ZnSiO3 (zinc metasilicate) (C2/m) was studied in PBE (remark: without LO-TO splitting), where its highest Γ-point phonon frequency equals 879 cm-1.
Within PBEsol, K2HgO2 (I4/mmm) (-1% uniaxial strain along [110]) is found to have a calculated bandgap of 2.1 eV.
IrCu intermetallic (Cmmm) was studied in PBE, where its E_form equals 0.2 eV atom⁻¹.
In experiments on BaTiO3 (tetragonal, P4mm), the band gap is 3.2 eV (approximate). Within HSE06, orthorhombic perovskite BTO is found to have a calculated bandgap of 3.6 eV.
Within LDA, Si6C5Ge (Cm) (under uniaxial strain of -1.6% in the [001] direction) is found to have a density of states within about 0.4 eV of the Fermi energy of 0.079 states/eV per atom.
In4Ga4SSe7 (P3m1) (ε_biax = +0.75% in the (0001) plane) was studied in PBE+D3(BJ), where its mean atomic volume equals 27 A^3/atom.
Within PET-OMat-S (machine-learned potential), Mn4SeTe3 (P-6m2) (remark: not the ground state) is found to have a mean atomic volume of 22 A^3/atom.
Within LDA (VWN), the gold bismuth oxide AuBiO2 (P4mm) is found to have an average band velocity magnitude at E_F of 2.298 10⁵ m/s.
CoPd3 (Pm-3m) (at 4 GPa) was studied in r2SCAN (remark: doubtful: it includes the strain energy of another functional's geometry), where its enthalpy relative to the P4/mmm phase equals 16.39 meV per atom.
Experimentally, HfSiO4 (amorphous) has a band gap of 6.0 eV. HfSiO4 (Pmc21) was studied in PBE, where its calculated bandgap equals 4.7 eV.
Sn4SSe2Te (Pm) (at the lattice parameters of Ge4SSe2Te) was studied in LDA, where its density of states within about 0.2 eV of the Fermi energy equals 0.083 states/eV per atom.
Within PBEsol, c-zirconium(IV) nitride (I-43d) is found to have a hole effective mass m_h* harmonically averaged over directions of 0.718 m_0.
PdCoNi6 (R-3m) (at 20 GPa) was studied in vdW-DF-C09, where its magnetic moment per atom equals 0.6 μB per atom.
Within PBEsol, Mn2Fe2PdNi3 (Pmmm) (+1.5% uniaxial strain along [010]) is found to have a density of states within about 0.2 eV of the Fermi energy of 1.082 states/eV per atom, an electron spin polarization in an energy window around E_F of -48.30 % and a maximum site-projected spin moment of 3.227 μ_B.
Within vdW-DF-cx, γ-magnesium hydride (ε_biax = +1% in the (001) plane) is found to have a hole effective mass m_h* harmonically averaged over directions of 1.116 m_0, an E_strain of 0.564 meV per atom and an average in-plane stress (σ_xx + σ_yy)/2 (tensile > 0) of 0.921 GPa.
Within PBEsol+SOC, HfZrCN (R3m) is found to have a density of states within about 0.2 eV of the Fermi energy of 0.236 states/eV per atom and an average band velocity magnitude at E_F of 8.542 10⁵ m/s.
Mg4SiGe (P4/mmm) (-1.5% uniaxial strain along [100]) was studied in PET-MAD-S 1.6+D3(BJ) (machine-learned potential), where its E_strain equals 1.801 meV per atom and its longitudinal stress in uniaxial tension (+) or compression (−) equals -1.815 GPa.
Within PBEsol0, In2Ga4ScAlSe12 (P1) (ε_biax = -1.5% in the (010) plane) is found to have a calculated minimum direct band gap of 2.171 eV.
When unstrained SiC (6H, P63mc) is measured, the hole mass is 1 m_e (single overall value). 21R-silicon carbide (ε_biax = -1% in the (0001) plane) was studied in RPBE, where its hole effective mass m_h* harmonically averaged over directions equals 0.752 m_0.
Ni3Au2Cd3 intermetallic (Pmmm) (ε_biax = +0.8% in the (001) plane) was studied in PET-OMAD-S (machine-learned potential), where its mean atomic volume equals 15 A^3/atom.
Within LDA, MoSeTe (R3m) (ε_biax = -1.2% in the (0001) plane) (remark: without LO-TO splitting) is found to have a highest Γ-point phonon frequency of 325 cm-1.
Within CHGNet 0.3.0+D3(BJ) (machine-learned potential), Sn2GeSe6 (C2/m) (ε_biax = +2.4% in the (001) plane) is found to have a mean atomic volume of 24 A^3/atom.
CdHg2Te3 (C2) (+1.5% uniaxial strain along [100], other dimensions held) was studied in PET-OMAD-S (machine-learned potential), where its E_strain equals 1.002 meV per atom and its longitudinal stress in uniaxial tension (+) or compression (−) equals 0.702 GPa.
IrPtSi2 (P21/m) (+1.5% biaxial strain in the (001) plane) was studied in WC, where its density of states within about 0.2 eV of the Fermi energy equals 0.148 states/eV per atom.